Simulation summary

According to harmonic transition-state theory on r2SCAN+rVV10//rev-vdW-DF2, the reaction Ru(Cp)* → Ru* + (Cp)* on Ru(10-11) (remark: the same calculation in rev-vdW-DF2 missed its lab check on barriers; the saddle has no imaginary mode on a rigid slab; the barrier may be too low, as DFT didn't follow the whole path; DFT didn't follow the whole path) has a log₁₀ of the forward rate constant k_f (s⁻¹) at 200 °C of 4.7, a log₁₀ of the forward rate constant k_f (s⁻¹) at 300 °C of 5.9, a log₁₀ of the forward rate constant k_f (s⁻¹) at 400 °C of 6.8 and a log10 of the reverse rate constant in s⁻¹ at 300 °C, per site at unit coverages of 4.1.

According to rev-vdW-DF2, EtCpH/Mo(110) (EtCpH: 1-ethylcyclopentadiene) has a nearest surface Mo distance from adsorbate C of 2.22 Å, a nearest surface Mo distance from adsorbate H of 2.07 Å, a longest carbon-carbon bond length in the adsorbate of 1.53 Å and a length of the C–H bond in the adsorbed state of 1.15 Å.

At the r2SCAN level, NiSi(010) in the MnP structure with 7.0 × 10^14 H atoms/cm², deposited at random and then annealed (average of 2 samples, 114 Å² surface supercell) (remark: not checked against measurements) shows a share of surface-reflected electrons that conserve k∥ of 0.45 and an interband reflection fraction for electrons of 0.56.

According to HSE06, O-site S (SO) in rock-salt MgO (most stable geometry for each charge state) (remark: not checked against measurements) has a relaxation volume in charge state +1 with the Fermi level at the valence band maximum of 16.2 Å3 and an Ω_rel for q = +1 with E_F at the conduction-band minimum of 26.5 Å3.

According to ωB97M-V//ωB97X-D3(BJ), the gas-phase dissociative electron attachment e⁻ + AlEtCl → AlEt + Cl⁻ (remark: not checked against measurements) has a thermochemical threshold at 0 K of -0.01 eV.

At the harmonic transition-state theory on r2SCAN+rVV10//rev-vdW-DF2 level, formation of cyclo[CH(SiI)CHCHCHCH]* and I* from cyclo[CH(SiI2)CHCHCHCH]* on the CoSi(100) facet with Co/Si termination (remark: the same calculation in rev-vdW-DF2 missed its lab check on barriers; the slab's lower magnetic state isn't used) shows a log10 of the reverse rate constant in s⁻¹ at 300 °C, per site at unit coverages of 7.7.

According to PBE0-D3(BJ) on r2SCAN+rVV10 geometries, the reaction Ge-O + HF → Ge-F + H-O of one molecule with one Ge-O bond in amorphous GeO2 network (at one 1.76 Å bond picked as typical, with the attacked Ge bonded to O at 1.75, O at 1.76, O at 1.77 and O at 1.77 Å, and the leaving O to 2 Ge at an angle of 126° to the bond) (remark: not checked against measurements; a learned potential made the glass) has an energy of the pre-reaction complex relative to the gas-phase molecule and the bare glass of -0.43 eV.

At the a collision-limit estimate on PBE0-D3(BJ) level, the gas-phase reaction InH2(iBu) → InH2 + iBu (remark: not checked against measurements) shows an upper bound on log10(k∞/s⁻¹) at 200 °C of -8.0, an upper bound on log10(k∞/s⁻¹) at 300 °C of -3.3 and an upper bound on log10(k∞/s⁻¹) at 400 °C of 0.0.

According to PBEsol, Mo substituting for Al at the Σ5 (310)[001] symmetric tilt grain boundary in CsCl-type RhAl (one solute atom per 0.84 nm²) (remark: not checked against measurements) has a solute binding energy at the most stable site relative to a substitutional site in bulk RhAl, negative if bound of -1.40 eV.

According to r2SCAN-D4/SMD//B3LYP-D4, ethylenediamine-assisted hydrolysis of the Si–N bond in the silicon nitride cluster model Si(NH2)2(OH)-NHSiH3 in aqueous solution (explicit solvation by 3 further H2O, 1 mol dm⁻³ etchant, associative mechanism as an alternative to the lowest route found) (remark: this method missed its lab check; ωB97M-V's Si-N barriers are far below those from measured etch rates) has an effective activation Gibbs energy at 25 °C (maximum rise above the lowest preceding minimum, reactants included) of 47.5 kJ mol⁻¹.

At the LAK on r2SCAN geometries level, an O atom (bonded to 3 In and 1 Zn; 3.67 Å from the defect) at interstitial H (charge +1; as a hydroxyl; nearest metals In at 2.7 Å, In at 2.8 Å, In at 2.9 Å, In at 3.0 Å and In at 3.1 Å) in amorphous mixed oxide of indium, gallium and zinc in the atomic proportions 4:1:1 (remark: such values missed their lab check; a learned potential made the glass; includes a lasting rearrangement of the glass) shows a C_Q(¹⁷O) of -1.81 MHz.

At the r2SCAN level, Ga occupying one In site near the interface between (001)-oriented bixbyite In2O3 and an amorphous Al2O3 overlayer (distance to interface 1: 3.7 Å, bixbyite In2O3 side) (remark: one site in one model; shallow levels aren't counted) shows a stable net charge for E_F anywhere between E_v and E_c of bixbyite In2O3 of 0.00 e.

According to r2SCAN + transition-state theory with r2SCAN vibrations, trigonal Al3 Cu2 (P-3m1, No. 164) (ideal stoichiometry) (remark: this method missed its lab check on diffusion in compounds; a lower path may exist) has a diffusion activation energy Q in the c direction at 300 °C for net transport of entire formula units (not tracer diffusion) of 1.52 eV, a lg(D_∥c/(cm²/s)) for net, non-tracer transport of complete formula units, T = 100 °C of -21.9, a lg(D_∥c/(cm²/s)) for net, non-tracer transport of complete formula units, T = 300 °C of -14.7, a lg(D_∥c/(cm²/s)) for net, non-tracer transport of complete formula units, T = 400 °C of -12.7, a pre-exponential factor of the net-transport (non-tracer) diffusion coefficient of whole formula units along the c axis of 0.04 cm²/s and a c-axis activation volume for net diffusive transport of whole formula units (not tracer diffusion) of 1.11 atomic volumes.

According to r2SCAN, a Zn atom (bonded to 4 O; 2.61 Å from the defect) at an O vacancy holding one H (charge -1; as H on metal; the missing O was bonded to 2 Ga and 1 Zn; nearest metals Ga at 1.7 Å, Zn at 1.8 Å, Ga at 2.5 Å, Zn at 3.1 Å and Zn at 3.3 Å) in amorphous Ga-Zn oxide (Ga:Zn = 1:5) (remark: not checked against measurements; a learned potential made the glass; metals trap two of the electrons, and in HSE06 such forms are almost never as stable as charge +1; without the cell's charged background, about 0.2 eV higher per unit of positive charge; with the core hole its sign may differ) has a Zn 1s BE shift (initial state only) vs. mean Zn BE of the defect-free film of -0.18 eV and an initial-state ΔBE(Zn 1s) vs. the same atom without the defect of -0.19 eV.

According to detailed balance with unit sticking on rev-vdW-DF2, Al3Sc(111) slab, Al/Sc-terminated, with adsorbed atomic Br (remark: this method missed its lab check on binding energies) has a base-10 logarithm of the desorption rate constant in s⁻¹ at 200 °C of -23.6, a base-10 logarithm of the desorption rate constant in s⁻¹ at 300 °C of -17.0 and a base-10 logarithm of the desorption rate constant in s⁻¹ at 400 °C of -12.5.

At the harmonic transition-state theory on r2SCAN+rVV10//rev-vdW-DF2 level, the reaction NO* → N* + O* on Si-terminated NbSi2(10-12) (remark: the same calculation in rev-vdW-DF2 missed its lab check on barriers; the surface itself rearranges) shows a log₁₀ of the forward rate constant k_f (s⁻¹) at 200 °C of 9.0, a log₁₀ of the forward rate constant k_f (s⁻¹) at 300 °C of 9.8, a log₁₀ of the forward rate constant k_f (s⁻¹) at 400 °C of 10.3 and a log10 of the reverse rate constant in s⁻¹ at 300 °C, per site at unit coverages of -19.9.

According to harmonic transition-state theory on rev-vdW-DF2, the reaction Ti(HN(CH3)2)(N(CH3)2)(NH)* → Ti(N(CH3)2)(NH)* + HN(CH3)2* on N/Ti-terminated TiN(100) (remark: this method missed its lab check on barriers) has a log₁₀ of the forward rate constant k_f (s⁻¹) at 200 °C of 4.9, a log₁₀ of the forward rate constant k_f (s⁻¹) at 300 °C of 6.2, a log₁₀ of the forward rate constant k_f (s⁻¹) at 400 °C of 7.1 and a log10 of the reverse rate constant in s⁻¹ at 300 °C, per site at unit coverages of 7.9.

At the r2SCAN on HSE06 geometries level, the C-vacancy pair (CSi–VSi) in diamond cubic Si (Fd-3m, No. 227) (charge +1, spin 1/2, about C3v symmetry, nucleus: Si with 4 Si at 2.35 to 2.36 Å, 6.16 Å from the atom with the most spin, mean of 3 alike) (remark: sensitive to the k-mesh) shows a net unpaired spin inside the atomic Voronoi polyhedron of 0.007 electrons.

According to r2SCAN, Ir-vacancy-assisted migration of Ir-site Co in fcc Ir (Fm-3m, No. 225) (path: the lowest for long-range travel) (remark: the same calculation in PBEsol missed its lab check) has a lowest principal component of the activation elastic dipole tensor, transition state minus the orientation average of the ground state (positive if the crystal expands) of -1.3 eV, an intermediate principal value of the saddle-point elastic dipole tensor relative to the orientation-averaged ground state (positive = expansive) of 3.7 eV and a largest principal value of the saddle-point elastic dipole tensor relative to the orientationally averaged ground-state dipole tensor (positive for lattice expansion) of 14.7 eV.

At the ωB97M-V//r2SCAN+rVV10 level, CH3-adsorbed hydroxylated α-Al2O3 (0001) surface, 15.3 bridging OH groups/nm² (associative (non-dissociative) adsorption at 0.73 nm⁻²) (remark: not checked against measurements) shows a binding energy to the surface (negative if bound) of -0.22 eV.

According to transition-state theory on ωB97M-V//r2SCAN+rVV10, the reaction C3H9OSi* + H2O → C3H10OSi + OH* at a full inhibitor layer of (dimethylamino)trimethylsilane (bound by SiMe3(NMe2) + H* → SiC3H9* + C2H7N; 2.5 per nm²) on a-HfO2 slab with 6.7 surface OH per nm² (1.19 nm² supercell, gas pressure 10 Pa) (remark: r2SCAN+rVV10 missed its lab check on layers' densities and losses; one patch of a glass that a learned potential made) has a base-10 logarithm of the per-site net rate in s⁻¹ at 150 °C, assuming no competing reactions of -1.1, a base-10 logarithm of the per-site net rate in s⁻¹ at 250 °C, assuming no competing reactions of -0.7, a base-10 logarithm of the per-site net rate in s⁻¹ at 350 °C, assuming no competing reactions of -0.5 and a base-10 logarithm of the per-site net rate in s⁻¹ at 450 °C, assuming no competing reactions of -0.4.

According to optB88-vdW//r2SCAN+rVV10, H2 adsorbed on a-TiO2 surface terminated by OH (4.1 nm⁻²), with Ru(PhEt)(Et-chd) anchored through Ru to the O of a surface O-H group whose H has moved to the Et-chd ligand (1.46 nm² of surface per supercell) (remark: not checked against measurements; one patch of a glass that a learned potential made; the precursor's own reaction is doubtful) has an adsorption energy for molecular (undissociated) adsorption, negative if favorable of -0.13 eV.

At the r2SCAN-D4//PBE0-D3(BJ) level, the gas-phase reaction IrCp(chd) → Ir(chd) + Cp (chd: 1,3-cyclohexadiene) (remark: not checked against measurements) shows a BDE_298 of 496.8 kJ mol⁻¹.

According to r2SCAN+rVV10, the reaction Al(acac)2* + F* + Sn(acac)2(g) → Al(acac)3* + SnF(acac)(g) at a top Al atom (originally bonded to 5 F) on (11-20) surface of α-AlF3 (periodic surface cell, 1.39 nm² in area) (remark: not checked against measurements; a state may be metastable) has a reaction energy of the ligand's uptake of 0.10 eV.